HSE06 predicts that a substitutional Mn impurity at the Ga site in wurtzite GaN in P63mc (charge -1, spin 5/2, about C3v symmetry, nucleus: Ga with 4 N at 1.90 to 1.96 Å, 3.19 Å from the atom with the most spin, mean of 6 alike) (remark: the isotropic part lacks core polarization) has a ⁶⁹Ga principal hyperfine coupling constant (smallest in magnitude) of 7.44 MHz, a ⁶⁹Ga principal hyperfine coupling constant (second largest in magnitude) of 8.28 MHz and a gallium-69 hyperfine parameter along the principal axis of strongest coupling of 9.53 MHz.